{"formula": "BeCdGe2As4", "sg": "I-42m", "xc": "DFT-r2SCAN", "lowest optical phonon at the zone centre (negative if imaginary) [cm⁻¹]": 66.83}
{"formula": "Sc2GeS", "sg": "I-42d", "xc": "DFT-HSE06", "calculated smallest direct gap [eV]": 0.887, "hole mass (harmonic mean over directions) [m_e]": 1.043}
{"formula": "strontium nickelate (SrNiO3)", "sg": "P63mc", "xc": "DFT-r2SCAN", "mean electron mass [electron masses]": 1.59}
{"formula": "TaWIr10", "sg": "C2/m", "xc": "DFT-HSE06", "volume [Å³ per atom]": 14.4}
{"formula": "CuPtAl2", "sg": "Pmmm", "xc": "DFT-HSE06", "remark": "without LO-TO splitting", "top optical phonon [cm⁻¹]": 351}
{"formula": "FrPdH", "sg": "Cmcm", "xc": "PET-MAD-S 1.6 (machine-learned potential)", "remark": "without LO-TO splitting", "top optical phonon [cm⁻¹]": 1500}
{"formula": "NaIrTe2", "sg": "P-3m1", "xc": "PET-OMAD-S (machine-learned potential)", "lowest optical phonon at the zone centre (negative if imaginary) [cm⁻¹]": 114.8, "mean lattice thermal conductivity at 300 K [W/(m K)]": 5.357, "lattice thermal conductivity across the c axis at 300 K [W/(m K)]": 7.501, "lattice thermal conductivity along the c axis at 300 K [W/(m K)]": 1.067, "mean lattice thermal conductivity at 300 K with a single isotope of each element [W/(m K)]": 5.413}
{"formula": "TiCr3", "sg": "Immm", "xc": "revTPSS", "remark": "doubtful: it includes the strain energy of another functional's geometry", "energy of formation [eV per atom]": 0.05}